First-principles data

Compound; Space group; System; Method; Result
HfB₂; P6/mmm, #191; Reᵢ diffusion; r2SCAN meta-GGA; "magnetic moment of the rhenium atom in the minimum-energy configuration 0 μB; relaxation volume Ω_rel of the lowest-energy state 32.3 Å^3; shortest Re-B distance in the lowest-energy state 2.01 Å"
TaB₂; P6/mmm, #191; one extra Re atom, on a B site, having kicked out the B atom; r2SCAN meta-GGA; "Re magnetic moment 0 μB; Ω_rel 27.7 Å^3; shortest Re-B interatomic distance 1.99 Å"